Computed values

Task: estimate the PBEsol ΔSCF on r²SCAN+rVV10 geometries result for a surface Ni atom (bonded to H and 9 Ni, and to Si of the adsorbate; 0.1 Å above the adsorbate-free surface's top heavy atom; one of 3 alike) beside the adsorbed product of the step SiH4 → SiH3* + H* on bare Ni(111) surface (adsorption density 1.20 nm⁻²) (remark: its lab check passed, but had no case like this; its calibration, in a metal, may not carry over; the product may have lower forms; about the mean of a spin-split line).
Answer: Ni 2p3/2 binding energy (referenced to the Fermi level, calibrated to one measured line) 852.54 eV

Q: What does PBEsol ΔSCF on r²SCAN+rVV10 geometries give for a surface Ni atom (bonded to 4 Si, and to Cl of the adsorbate; 0.2 Å above the adsorbate-free surface's top heavy atom) beside intact adsorbed GaCl3 on clean NiSi(010) slab (Miller indices referred to the Pnma cell with b shortest) (adsorption density 0.89 nm⁻²) (remark: its lab check passed, but had no case like this; the thin slab distorts; the surface is metastable, as it has a lower form; partly dissociated, with a bond stretched by over 18%; its calibration, in a metal, may not carry over; at best metastable, as a reacted form is lower)?
A: The Ni 2p3/2 binding energy (referenced to the Fermi level, calibrated to one measured line) is 852.87 eV.